Computed values

Formula, System, Functional, Remark, Barrier height from the adsorbed reactant to the transition state [eV]
reaction MoH2(EtCp)2* → MoH(EtCp)2* + H* on Mo(110) precovered with 1.7 (EtCp) per nm², cell cross-section 1.75 nm^2, optB88-vdW//rev-vdW-DF2, "the same calculation in rev-vdW-DF2 missed its lab check on clean surfaces' barriers; an adsorbate's ring lies on the surface, and has nearly left its metal", 0.19